At the r²SCAN+rVV10 level, Pt8CuAg15 (Cm) shows a calculated band gap E<sub>g</sub> of 0.00 eV.
At the DFT (r2SCAN) level, tetragonal Rh<sub>3</sub>Cu (P4/nmm) shows a calculated band gap E<sub>g</sub> of 0.00 eV.
According to hybrid DFT (HSE06), CsGa4O(OH)3F8 (Cm) has a calculated band gap E<sub>g</sub> of 4.83 eV.
At the hybrid DFT (HSE06) level, BaB2O4 (Pbcn) shows a calculated band gap E<sub>g</sub> of 6.57 eV. Measurements on BaB2O4 (β, R3c) find a band gap of 6.2 eV (single crystal, 298 K, direct).
According to r²SCAN+rVV10, cubic Sc<sub>8</sub>Cu<sub>7</sub> (Pm-3m) (ISPIN = 1) has a calculated band gap E<sub>g</sub> of 0.00 eV.
At the hybrid DFT (HSE06) level, monoclinic silver monoxide shows a calculated band gap E<sub>g</sub> of 0.87 eV. In the lab, AgO (P21/c) shows a band gap of 0.7 eV (monoclinic).
According to hybrid DFT (HSE06), LaLuO3 (Pnma) has a calculated band gap E<sub>g</sub> of 6.37 eV. Measurements on it find an optical gap of 5.6 eV (perovskite).
According to DFT (r2SCAN), trigonal Mn<sub>2</sub>Ni<sub>3</sub>In (P-3m1) has a calculated band gap E<sub>g</sub> of 0.00 eV.
According to HSEsol, monoclinic Ca<sub>5</sub>Ag<sub>12</sub>CdTe<sub>12</sub> (C2/m) has a calculated band gap E<sub>g</sub> of 1.20 eV.
At the DFT (r2SCAN) level, AcP (P63/mmc) shows a calculated band gap E<sub>g</sub> of 0.44 eV.
According to hybrid DFT (HSE06), triclinic Cs<sub>12</sub>Ag<sub>5</sub>CuGeTa<sub>5</sub>Te<sub>5</sub>S<sub>19</sub> (P1) has a calculated band gap E<sub>g</sub> of 1.20 eV.
At the hybrid DFT (HSE06) level, InGa2AlAs4 (I-42m) shows a calculated band gap E<sub>g</sub> of 1.41 eV.